{"compound": "C4TaTiW2", "space_group": "No. 10", "method": "hybrid DFT (HSE06)", "density of states within about 0.2 eV of the Fermi level [states/eV per atom]": 0.263}
{"compound": "SnTe2", "space_group": "No. 140", "system": "on the lattice of PbTe2", "method": "DFT (LDA)", "density of states within about 0.2 eV of the Fermi level [states/eV per atom]": 0.221, "shear modulus (Hill average) [GPa]": 12.64, "Young's modulus (Hill average) [GPa]": 34.24, "elastic constant C11 [GPa]": 57.38, "elastic constant C12 [GPa]": 49.43, "elastic constant C13 [GPa]": 26.86}
{"compound": "Ti4CoCu3", "space_group": "I4mm", "system": "-0.8% biaxial strain in the (001) plane", "method": "hybrid DFT (HSE06)", "density of states within about 0.2 eV of the Fermi level [states/eV per atom]": 0.510, "energy relative to the unstrained cell [meV/atom]": 0.659, "mean in-plane stress, positive in tension [GPa]": -1.097}
{"compound": "AlCo2Cu2Rh", "space_group": "No. 44", "method": "hybrid DFT (HSE06)", "density of states within about 0.2 eV of the Fermi level [states/eV per atom]": 0.248, "spin polarisation near the Fermi level [%]": -8.06, "largest spin moment on one atom [μB]": 2.184}
{"compound": "Hf2Ta3N4", "space_group": "P-3m1", "method": "WC", "density of states within about 0.2 eV of the Fermi level [states/eV per atom]": 0.304}
{"compound": "CFe2RuZn", "space_group": "No. 123", "method": "DFT-PBEsol", "density of states within about 0.2 eV of the Fermi level [states/eV per atom]": 0.670, "spin polarisation near the Fermi level [%]": -48.67, "largest spin moment on one atom [μB]": 1.877, "magnetocrystalline anisotropy (positive for an easy axis) [meV/atom]": 0.239, "magnetocrystalline anisotropy per volume (positive for an easy axis) [MJ/m³]": 3.406, "orbital moment of the most magnetic element [μB]": 0.060}
{"compound": "La4PTe3", "space_group": "No. 139", "method": "DFT (r2SCAN)", "density of states within about 0.2 eV of the Fermi level [states/eV per atom]": 0.538, "energy relative to the Cmmm structure [meV/atom]": 44.01}
{"compound": "Cu3PtZn", "space_group": "No. 15", "method": "hybrid DFT (HSE06)", "density of states within about 0.2 eV of the Fermi level [states/eV per atom]": 0.238}
{"compound": "V5Se4", "space_group": "I4/m", "system": "+1.5% uniaxial strain along [100]", "method": "DFT-PBEsol", "density of states within about 0.2 eV of the Fermi level [states/eV per atom]": 0.707, "energy relative to the unstrained cell [meV/atom]": 1.217, "uniaxial stress, positive in tension [GPa]": 1.884}
{"compound": "C2FeY", "space_group": "No. 129", "system": "on the lattice of LuFeC2", "method": "hybrid DFT (HSE06)", "density of states within about 0.2 eV of the Fermi level [states/eV per atom]": 0.287, "spin polarisation near the Fermi level [%]": 8.66, "largest spin moment on one atom [μB]": 2.041}
{"compound": "C4HfTi3", "space_group": "No. 47", "method": "DFT (LDA)", "density of states within about 0.2 eV of the Fermi level [states/eV per atom]": 0.291}
{"compound": "Cu3Au-type Pt3Ti", "system": "+1% uniaxial strain along [001]", "method": "DFT-PBEsol", "remark": "doubtful", "density of states within about 0.2 eV of the Fermi level [states/eV per atom]": 0.455}